Calculated properties

Calculations on a wurtzite Al0.67Sc0.33N(0001) capacitor with short-circuited Pt(111) electrodes (8 cation planes thick, ordered alloy with zigzag chains of the rarer cation, fcc Pt strained to fit the film, abrupt single-domain model, polarized from bottom to top, with one added N atom in the bottom electrode, one per 55 Å², neutral cell) with LDA on r2SCAN+rVV10 geometries (remark: not checked against measurements) yield an uncorrected E_form of the added N (reference N2, 0 K) of 0.51 eV.
With PBE0-D3(BJ)/SMD//B3LYP-D4, we obtain for the breaking of the Si-N bond in a cluster model of SiCN, Si(OH)3-N(CH3)SiH3, on reaction with HF2⁻ in the aqueous phase (3 further explicit waters, etchant at 1 mol/L, associative path) (remark: this method missed its lab check) a reactant-complex free energy at 25 °C, referenced to the free reactants of 4.1 kJ/mol, a ΔG of TS1 for Si-F bond formation at 25 °C with respect to the separate reactants of 57.8 kJ/mol, a free energy of the adduct intermediate relative to the isolated reactants at 25 °C of -1.4 kJ/mol, a ΔG(isolated reactants → transition state 2) for cleavage of the Si–N bond at 25 °C of 0.3 kJ/mol and a Gibbs energy ΔG of the post-reactive complex relative to the reactants at infinite separation (25 °C) of -38.6 kJ/mol.
Calculations on the gas-phase dissociation Sb(OH)(OiPr)2 → Sb(OiPr)2 + OH with r2SCAN-D4//ωB97X-D3(BJ) (remark: not checked against measurements) yield a 0 K bond dissociation energy of 3.74 eV.
Calculations on Ti impurity in ZrSi2 (No. 63) (rich limits set by the pure elements or spontaneous vacancies, ignoring other compounds) with optB86b-vdW on r2SCAN geometries (remark: the same calculation in r2SCAN missed its lab check) yield a Zr-rich equilibrium activation enthalpy of diffusion via V_Zr, with its most stable site as the zero of energy of 9.22 eV and an equilibrium activation energy for diffusion by the Zr vacancy mechanism, relative to its most stable site (Si-rich limit) of 6.27 eV.
Calculations on the protonolysis reaction HfI4 + HN(CH3)2 → Hf(N(CH3)2)I3 + HI in the gas phase with transition-state theory with Eckart tunneling on PW6B95-D3(BJ)//ωB97X-D3(BJ) (remark: the same calculation in ωB97M-V missed its lab check on rates) yield a log10 of the high-pressure-limit rate constant (cm³ molecule⁻¹ s⁻¹) at 100 °C of -21.0, a log10 of the high-pressure-limit rate constant (cm³ molecule⁻¹ s⁻¹) at 200 °C of -19.5, a log10 of the high-pressure-limit rate constant (cm³ molecule⁻¹ s⁻¹) at 300 °C of -18.5 and a log10 of the high-pressure-limit rate constant (cm³ molecule⁻¹ s⁻¹) at 400 °C of -17.7.
Calculations on an ordered monolayer of the phosphonic acid C12H27O3P (R-PO(OH)2 → RPO3* + H2, R = dodecyl) on bare NiAl(110) (4.33 molecules per nm², 1 per cell) with rev-vdW-DF2 (remark: this kind of calculation missed its lab check) yield a height of the monolayer's topmost atom above that of the uncoated surface, excluding hydrogen atoms of 14.4 angstrom.
With DD-r2SCAN, we obtain for Bi_Zn in wurtzite ZnO (No. 186) (net spin 1 μB at charge +2 and 0 μB at charge +1) an offset ΔQ of the potential energy curve minima for charge states +2 and +1 of 1.65 amu^½ Å and a maximum atomic displacement between charge states +2 and +1 of 0.15 angstrom.
Calculations on the (Y_Hf–H_i) defect complex in hafnon (HfSiO4) (charge +1, spin 1/2, about C1 symmetry, nucleus: O with 1 Si at 1.60 Å, 1 Hf at 2.17 Å and 1 Y at 2.33 Å, 2.55 Å from the atom with the most spin) with hybrid DFT (HSE06) yield a smallest-magnitude principal value of the ¹⁷O hyperfine tensor of 5.24 MHz, an oxygen-17 hyperfine interaction tensor eigenvalue with the middle absolute value of 5.44 MHz, a ¹⁷O A-tensor eigenvalue of largest magnitude of -19.1 MHz and a core-polarization contribution to the ¹⁷O isotropic hyperfine coupling constant of 6.63 MHz.
With G₀W₀@r2SCAN + r2SCAN+rVV10 relaxation energies, we obtain for Pd_Zn in MgZnSe2 (No. 115) (an ordered alloy) (remark: less sure for a partly filled d or f shell; a charge may not be stable; the host's gap may be too narrow; not converged with the cell's size; not checked against measurements) a (-/2-) level relative to the valence band maximum of 3.23 eV.
With PBEsol on HSE06 geometries, we obtain for Sr on Hf's site next to a vacancy of O in monoclinic HfO2 (P21/c) (charge +1, spin 1/2, on the O site with 3 Hf at a mean 2.08 Å, about C1 symmetry, nucleus: Sr with 7 O at 2.29 to 3.08 Å, part of the defect, 2.34 Å from the atom with the most spin) (remark: this charge is never the stable one; the sign means little, as η is near 1) a ⁸⁷Sr quadrupolar coupling constant CQ of 122 MHz.
Calculations on an O atom (bonded to 2 Al at 1.75 to 1.76 Å and 1 Hf at 2.11 Å; 2.4 Å from the defect's centre; 0.9 Å into the amorphous Al2O3 from the interface) at interstitial H (charge -1; 0.2 Å into the amorphous HfO2 from the interface) in a stack of bilayer of a-HfO2 on top of a-Al2O3 with PBEsol ΔSCF on HSE06 geometries (remark: atoms' shifts narrowly missed their lab check; one small model of the interface; includes a wider rearrangement of the stack) yield an O 1s core-level shift with respect to the mean binding energy in the interior of a-Al2O3 without the defect of 0.12 eV, an initial-state term of the O 1s XPS chemical shift, measured from the mean peak position within the amorphous Al2O3 layer of the model without the defect of 0.21 eV and a final-state relaxation component of the oxygen 1s photoemission shift from the average line inside the amorphous Al2O3 before the defect is introduced of -0.09 eV.
Calculations on an extra Sn atom in hydrogenated amorphous silicon carbonitride (SiCN:H) with 21% H (charge 0, mean over cells' lowest sites) with DFT (r2SCAN) (remark: this method missed its lab check; the glass is a bond-switching model; the guest binds to a flaw of the glass in some cells) yield a shortest interatomic distance from Sn of 2.09 angstrom.
With DFT (r2SCAN), we obtain for an O atom (bonded to 3 Ga; 3.16 Å from the defect) at an O vacancy (charge 0; the missing O was bonded to 2 Ga and 1 Zn; nearest metals Ga at 1.2 Å, Ga at 1.6 Å, Zn at 2.1 Å, Zn at 2.8 Å and Ga at 3.2 Å) in Ga-Zn-O in the amorphous phase (Ga:Zn at. ratio 1:1) (remark: not checked against measurements; a learned potential made the glass; with the core hole its sign may differ) an initial-state O 1s binding energy relative to the average for oxygen in the defect-free film of 0.15 eV and an O 1s BE shift (initial state only, same atom, defective minus pristine) of -0.13 eV.
With HSE06 on r2SCAN geometries, we obtain for an O atom (bonded to 1 Ga and 2 Zn; 2.97 Å from the defect) at interstitial H (charge -1; as H on metal; nearest metals Zn at 1.6 Å, Zn at 1.6 Å, Ga at 3.0 Å, Zn at 3.5 Å and Zn at 3.6 Å) in amorphous Ga-Zn oxide (Ga:Zn = 1:2) (remark: such values missed their lab check; a learned potential made the glass; usually not the lowest form at this charge; includes a lasting rearrangement of the glass) a ¹⁷O C_Q of 4.52 MHz.
With rev-vdW-DF2, we obtain for NH2NH adsorbed on Ru(0001) precovered with 1.9 (MeCp) per nm² (1.59 nm² cell) (remark: this method missed its lab check on clean surfaces) a formation energy with NH3(g) and H2(g) as reference states of 0.44 eV.
With DFT (PBEsol), we obtain for the band of the Ga-O stretch of OH2 bonded to Ga (mixed with the torsion of OH bonded to Ga; 4 modes per cell) on GaN(0001) with OH and H2O coadsorbed in a 3:1 ratio and occupying all top-layer Ga sites (1.0 nm² cell) (remark: the slab has an unscreened polarization field; another conformer than in r2SCAN+rVV10) a mean internuclear distance r of the bonds taking part in the stretch of 1.928 angstrom.
Calculations on α-In2Se3-type GaInSSe2 monolayer, atomic planes Se/Ga/S/In/Se from bottom to top (the polar form is the one with its fourfold metal below, in a form with the polarity reversed, on its own relaxed lattice) with DFT-LDA (remark: not checked against measurements) yield a ΔE relative to the polar phase of 475.75 meV per 5-atom cell.
With DFT (r2SCAN), we obtain for F-43m BAs containing 5.7×10²⁰ cm⁻³ of O_As defects (1.56% of As sites) (periodic array of neutral dopants, at the undoped r2SCAN lattice, site symmetry mm2, no spin-orbit coupling) (remark: not checked against measurements; another form is close in energy, and other methods may prefer it) a doping-induced shift of the lowest level of the split valence band edge (majority spin) of -0.085 eV, a spectral weight, lowest split VBM level (majority spin) of 57 %, an energy shift on doping of the second-lowest component of the split valence band maximum in the majority-spin channel of 0.086 eV and a VBM spectral weight in the second lowest of its split levels (majority spin) of 26 %.
With ωB97M-V/C-PCM//B3LYP-D4, we obtain for SiGe oxide etching by acid hydrolysis with H3O⁺(aq) (cluster Ge(OH)3-OSiH3, Ge-O bond broken) (no further explicit waters, etchant at 1 mol/L, associative path) (remark: this method missed its lab check; with so few waters the separated reactants lie too high, so the etchant seems too reactive) a reactant-complex free energy at 25 °C, referenced to the free reactants of -6.3 kJ/mol, a free energy of TS1 (Ge–O formation with H transfer) relative to the isolated reactants at 25 °C of 35.2 kJ/mol, a free energy of the adduct intermediate relative to the isolated reactants at 25 °C of -2.4 kJ/mol and a Gibbs energy ΔG of the post-reactive complex relative to the reactants at infinite separation (25 °C) of 10.8 kJ/mol.
With HSE06-D3(BJ)//r2SCAN+rVV10, we obtain for the reaction Fe* + 3 F* + 3 SiCl4(g) → Fe vacancy + FeCl3(g) + 3 SiFCl3(g) at a top Fe atom (originally bonded to 5 F) on fivefold-coordinated site on FeF3(01-12) (1.33 nm² cell) (remark: r2SCAN+rVV10 missed its lab check on which materials etch) a net reaction energy per atom removed of 2.00 eV.
With r2SCAN+rVV10, we obtain for an unsupported 6-cation-layer ZrO2 (101) slab cleaved from the tetragonal P42/nmc phase (indexed on a 3.6 × 3.6 × 5.2 Å cell, bare, doped with 1 Hf for Zr per 45 Å² cell, dopants in the second cation layer) (remark: not checked against measurements) a solution energy (taking up monoclinic HfO2 and giving off monoclinic ZrO2) of 0.066 eV per Hf and a dopant-induced shift in the vacuum-level step ΔE_vac (dopant side minus far side) of 0.01 eV.
With RPBE on r2SCAN geometries, we obtain for a single interstitial K atom in a-Ti38B25N37 (relaxed from the largest voids, mean over sites) (remark: the same calculation in r2SCAN missed its lab check; a learned potential made the glass; other atoms move most in some hops; single hops understate the barrier to diffusion) an activation energy of the lowest-barrier elementary jump of 2.24 eV and a solution energy at the transition state of the lowest-barrier hop (bulk K reference) of 5.23 eV.
Calculations on oxygen vacancy in amorphous In–Si–O (In:Si = 14:1) (mean over sites, Fermi level at the conduction band minimum, against ½O2) with DD-PBE0 (remark: a learned potential made the glass; not checked against measurements) yield a formation energy of the defect in the +2 charge state of 2.57 eV.
With transition-state theory on RPBE with r2SCAN+rVV10's prefactor, we obtain for Ti_1 on clean TaC(100) (remark: the same calculation in r2SCAN+rVV10 missed its lab check on barriers; functionals disagree on its spin) a rate constant k_hop(25 °C) per path, easiest direction of 8.1e+08 s⁻¹, a rate constant k_hop(100 °C) per path, easiest direction of 3.9e+09 s⁻¹, a rate constant k_hop(250 °C) per path, easiest direction of 2.3e+10 s⁻¹ and a rate constant k_hop(400 °C) per path, easiest direction of 6.1e+10 s⁻¹.